Simulation summary

transition-state theory on HSE06-D3(BJ)//r2SCAN+rVV10 with a CCSD(T) cluster correction run on amorphous SiO₂ surface bearing 4.1 OH per square nanometer, etch step (*O)3SiCl + HCl(g) → (*O)2SiCl2 + *OH (HCl breaking the Si-O back bond), at the Si that starts bonded to O at 1.61, O at 1.62, O at 1.64 and Cl at 2.04 Å, whose 1.64 Å bond breaks, 1.45 nm² cell (remark: r2SCAN+rVV10 missed its lab check on barriers; one patch of a glass that a learned potential made; one site of one small amorphous model; the reference surface relaxed to a lower form; the surface is metastable, as it has a lower form) finished: log10 of the forward rate per vacant site (s⁻¹) from the gas at a reactant partial pressure of 1 Torr and 25 °C = -17.6, log10 of the forward rate per vacant site (s⁻¹) from the gas at a reactant partial pressure of 1 Torr and 250 °C = -9.2, log10 of the forward rate per vacant site (s⁻¹) from the gas at a reactant partial pressure of 1 Torr and 600 °C = -4.6, log10 of the forward rate constant (s⁻¹) at 25 °C, starting from the adsorbed reactant = -14.7, log10 of the forward rate constant (s⁻¹) at 250 °C, starting from the adsorbed reactant = -3.4, log10 of the forward rate constant (s⁻¹) at 600 °C, starting from the adsorbed reactant = 2.6
transition-state theory on HSE06-D3(BJ)//r2SCAN+rVV10 with a CCSD(T) cluster correction run on Si(110), with one H on each top Si atom, etch step (*Si)(*SiH)2SiH + HBr(g) → (*Si)(*SiH)2SiBr + H2(g) (HBr replacing H), 1.25 nm² cell (remark: r2SCAN+rVV10 missed its lab check on barriers) finished: log10 of the forward rate per vacant site (s⁻¹) from the gas at a reactant partial pressure of 1 Torr and 25 °C = -19.9, log10 of the forward rate per vacant site (s⁻¹) from the gas at a reactant partial pressure of 1 Torr and 250 °C = -9.9, log10 of the forward rate per vacant site (s⁻¹) from the gas at a reactant partial pressure of 1 Torr and 600 °C = -4.5, log10 of the forward rate constant (s⁻¹) at 25 °C, starting from the adsorbed reactant = -12.3
transition-state theory on HSE06-D3(BJ)//r2SCAN+rVV10 run on otherwise H-covered 4H-SiC(0001), reaction SiH3Cl(g) → SiH3* + Cl* (dissociative adsorption) at two neighbouring top atoms (bare Si and bare Si), 0.98 nm² cell (remark: r2SCAN+rVV10 missed its lab check on barriers; a spin crossing wasn't calculated; its electronic state is in doubt) finished: log10 of the rate in s⁻¹ per unoccupied site for gas-phase reactant at 1 Torr crossing the barrier at 1100 °C = 3.6, log10 of the rate in s⁻¹ per unoccupied site for gas-phase reactant at 1 Torr crossing the barrier at 1350 °C = 3.6, log10 of the rate in s⁻¹ per unoccupied site for gas-phase reactant at 1 Torr crossing the barrier at 1600 °C = 3.6, base-10 logarithm of the rate constant (s⁻¹) at 1100 °C, with the adsorbed state as the initial state = 11.4
transition-state theory on ωB97M-V//r2SCAN+rVV10 run on fluorinated (1̄11)-oriented slab of monoclinic HfO₂ with 18.3 × 10¹⁴ fluorine atoms per cm², ligand transfer F* + AlCl(CH3)2 → CH3* + AlFCl(CH3), which hands CH3 to a top Hf atom (originally bonded to 5 F and 3 O; already with 2 CH3 in place of as many F), 1.31 nm² cell (remark: r2SCAN+rVV10 missed its lab check on barriers; a higher saddle may lie on the way; a surface atom is also pulled from its site; the barrier may be largely the molecule's release from another site; the products lie above the transition state; the starting surface has a lower form; the surface is metastable, as it has a lower form) finished: base-10 logarithm of the forward rate per unoccupied site in s⁻¹, from the gas at 1 Torr, 350 °C = -2.0, base-10 logarithm of the forward rate constant in s⁻¹ at 150 °C, with the adsorbed state as the initial state = -6.3, base-10 logarithm of the forward rate constant in s⁻¹ at 250 °C, with the adsorbed state as the initial state = -2.8, base-10 logarithm of the forward rate constant in s⁻¹ at 350 °C, with the adsorbed state as the initial state = -0.4
transition-state theory on RPBE//r2SCAN+rVV10 run on otherwise H-terminated Si(001)-(2×1), reaction SbH3(g) → SbH2* + H* (dissociative adsorption) at the two atoms of one dimer (bare Ge and bare Ge), 2.36 nm² cell (remark: r2SCAN+rVV10 missed its lab check on barriers) finished: log10 of the rate in s⁻¹ per unoccupied site for gas-phase reactant at 1 Torr crossing the barrier at 400 °C = -0.2, log10 of the rate in s⁻¹ per unoccupied site for gas-phase reactant at 1 Torr crossing the barrier at 600 °C = 0.4, log10 of the rate in s⁻¹ per unoccupied site for gas-phase reactant at 1 Torr crossing the barrier at 800 °C = 0.7, log10 of the rate in s⁻¹ per unoccupied site for gas-phase reactant at 1 Torr crossing the barrier at 1000 °C = 1.0
transition-state theory on HSE06-D3(BJ)//r2SCAN+rVV10 with a CCSD(T) cluster correction run on chlorine-terminated Ge(110) surface, reaction H(g) + Cl* → HCl(g) (abstraction by a radical) at a surface Ge atom, 1.36 nm² cell (remark: r2SCAN+rVV10 missed its lab check on barriers; includes the strain of a crowded layer) finished: log10 of the rate in s⁻¹ per unoccupied site for gas-phase reactant at 1 Torr crossing the barrier at 300 °C = 4.6, log10 of the rate in s⁻¹ per unoccupied site for gas-phase reactant at 1 Torr crossing the barrier at 400 °C = 4.9, log10 of the rate in s⁻¹ per unoccupied site for gas-phase reactant at 1 Torr crossing the barrier at 500 °C = 5.1
transition-state theory on HSE06-D3(BJ)//r2SCAN+rVV10 run on otherwise clean AlAs(110), reaction PH3(g) + CH3* → PH2* + CH4(g) (exchange with a surface group; the molecule's H atom bonds to the surface group's C atom, and the rest of the molecule stays on the surface) at a surface Al atom, a neighbouring As bears H, 1.36 nm² cell (remark: not checked against measurements) finished: log10 of the rate in s⁻¹ per unoccupied site for gas-phase reactant at 1 Torr crossing the barrier at 400 °C = 2.6, log10 of the rate in s⁻¹ per unoccupied site for gas-phase reactant at 1 Torr crossing the barrier at 550 °C = 2.5, log10 of the rate in s⁻¹ per unoccupied site for gas-phase reactant at 1 Torr crossing the barrier at 700 °C = 2.4, base-10 logarithm of the rate constant (s⁻¹) at 400 °C, with the adsorbed state as the initial state = 4.0, base-10 logarithm of the rate constant (s⁻¹) at 550 °C, with the adsorbed state as the initial state = 5.5, base-10 logarithm of the rate constant (s⁻¹) at 700 °C, with the adsorbed state as the initial state = 6.4
transition-state theory on RPBE//r2SCAN+rVV10 run on clean GaN(11-20), reaction N2H4(g) → N2H3* + H* (dissociative adsorption; N2H3 goes to the Ga atom and H to the N atom) at two bonded surface atoms (bare Ga and bare N), 1.14 nm² cell (remark: r2SCAN+rVV10 missed its lab check on barriers) finished: log10 of the gas-surface reaction rate per available site (s⁻¹) at a reactant partial pressure of 1 Torr and 700 °C = 0.6, log10 of the gas-surface reaction rate per available site (s⁻¹) at a reactant partial pressure of 1 Torr and 900 °C = 0.9, log10 of the gas-surface reaction rate per available site (s⁻¹) at a reactant partial pressure of 1 Torr and 1100 °C = 1.1, log_10 k(700 °C) for barrier crossing by the adsorbed reactant (k in s⁻¹) = 7.8, log_10 k(900 °C) for barrier crossing by the adsorbed reactant (k in s⁻¹) = 8.9, log_10 k(1100 °C) for barrier crossing by the adsorbed reactant (k in s⁻¹) = 9.8